compound, case, functional, Wiberg bond order from Rh to the ligand's ring N, lowest Wiberg bond order from Rh to water, highest Wiberg bond order from Rh to water
[Rh(C2H3N3)(H2O)5]³⁺(aq), "octahedral, singlet, ligand bound by 1 ring N, protonated at ring N; ligand, in any protonation state: 1,2,4-triazole", ωB97M-V/SMD//B3LYP-D4 with no outer waters, 0.51, 0.29, 0.38